{"formula": "Cu4Rh3", "sg": "I4/mmm, No. 139", "case": "Ag(Rh) (next to 8 Cu and 4 Rh), 16.7% Ag", "xc": "DFT-PBEsol", "density of states within about 0.4 eV of the Fermi energy [states/eV per atom]": 0.780}
{"formula": "Cd5Au3", "sg": "C2/c, No. 15", "case": "Sn(Cd) (6-fold site), 1 in 20", "xc": "DFT-r2SCAN", "remark": "doubtful", "density of states within about 0.4 eV of the Fermi energy [states/eV per atom]": 0.242}
{"formula": "La3Pt4Zn4", "sg": "C2/m", "case": "neutral La interstitial, 33-atom cell", "xc": "DFT-r2SCAN", "maximum host-atom displacement [Å]": 2.838}
{"formula": "Gd2Ge2O7", "sg": "C2/m", "case": "(110) surface, 11.1 Å film", "xc": "DFT-HSE06", "largest atomic spin magnetic moment [Bohr magnetons]": 6.844}
{"formula": "Ga3AlIn2Te5Se", "sg": "Cm, No. 8", "xc": "r²SCAN+D3(BJ)", "hole effective mass (harmonic mean over directions) [m_0]": 0.409, "energy relative to the composition-weighted average of In2Ga4Te5Se and In2Al4Te5Se in their Cm forms [meV/atom]": -0.360}
{"formula": "La6In2N", "case": "(111) film, about 12 Å thick (on the ordered crystal's own axes)", "xc": "DFT-HSE06", "calculated energy gap [eV]": 0.00}
{"formula": "AlB4N4As", "sg": "I-4m2", "case": "neutral Al-on-As antisite, 50-atom cell", "xc": "DFT-PBEsol", "density of states within about 0.4 eV of the Fermi energy [states/eV per atom]": 0.123}
{"formula": "ZrSc3N4", "sg": "Cmmm, No. 65", "case": "neutral V(N) (next to 4 Sc and 2 Zr), 32-atom cell", "xc": "DFT-HSE06", "density of states within about 0.4 eV of the Fermi energy [states/eV per atom]": 0.171}